First-principles data

Calculations on NbZn3 on AlN(0001) with r²SCAN with HSE06 band edges (remark: this method failed its lab check) yield an electron barrier of 2.32 eV and a hole barrier of 3.29 eV. With r²SCAN+rVV10 with HSE06 band edges, we obtain for LiI(110) on ScTaO$_{4}$(110) a valence offset (film less substrate) of 2.23 eV and a conduction offset (film less substrate) of 1.40 eV. With r²SCAN+rVV10 with HSE06 band edges, we obtain for Pm-3n V3Sb(110) on F-43m SiGe(110) (remark: this method failed a lab check: a barrier's change between two metals on one substrate) an electron barrier of 0.84 eV and a hole barrier of 0.17 eV. Calculations on Ba$_{2}$ZrO$_{4}$(001) on BaZrO$_{3}$(100) with r²SCAN+rVV10 with HSE06 band edges yield a valence offset (film less substrate) of 0.09 eV and a conduction offset (film less substrate) of 0.03 eV. Calculations on Ba$_{2}$OTe(001) on AlInP$_{2}$(001) [zincblende (100)] with r²SCAN+rVV10 with HSE06 band edges yield a valence offset (film less substrate) of -0.47 eV and a conduction offset (film less substrate) of -0.24 eV. With r²SCAN+rVV10, we obtain for Pd$_{7}$Se$_{4}$(100)/LaNi$_{2}$(100) a work of separation of 3.51 J/m², a shortest distance across of 2.40 Å and a contact potential of 2.45 eV. With DFT-r2SCAN, we obtain for crystalline NbN on a-Al$_{2}$O$_{3}$, with 2 interfacial O atoms per nm² (remark: a learned potential made the glass; this method failed its lab check) an effective work function of 4.831 eV. Calculations on the MgRh/4H-SiC(0001) interface with DFT-r2SCAN yield an interface energy of 1.14 J/m². With DFT-r2SCAN, we obtain for the PtSi/Si(001) interface, with Er segregated at the interface an interface energy of 0.24 J/m². With r²SCAN+rVV10, we obtain for the Os(0001)/β-silicon nitride-structured Si$_{3}$N$_{4}$(0001) interface (remark: this method failed its lab check) a work of separation of 3.17 J/m², a work of adhesion (at most twice the metal's surface energy) of 3.17 J/m² and a contact angle of 98 degrees. Calculations on BaZr$_{x}$Ge$_{1-x}$O$_{3}$ (x = 0.75)/PbZrO$_{3}$ grown on PbZrO$_{3}$(001) with a dielectric-dependent hybrid + spin-orbit coupling yield a hole barrier from the first layer into the second of -1.032 eV, a theoretical first layer's gap of 5.327 eV and a theoretical second layer's gap of 3.495 eV. Calculations on interfacial Y_Pt in PtSi(110)/Si(111) (1.3×10¹⁴ cm⁻²) with DFT-r2SCAN (remark: another sort of site lies lower; a lone dopant may differ; an idealized interface; this method failed its lab check) yield an energy relative to the main interface site (in place of Si, in the interior of Si) of 3.75 eV, an energy relative to the main interface site (in place of Si, in the interface) of -0.63 eV, an energy relative to the main interface site (in place of Pt, in the second atomic layer of PtSi) of 0.00 eV, an energy relative to the main interface site (in place of Si, in the interior of PtSi) of 0.47 eV and an energy relative to the main interface site (in place of Pt, in the interior of PtSi) of 1.70 eV.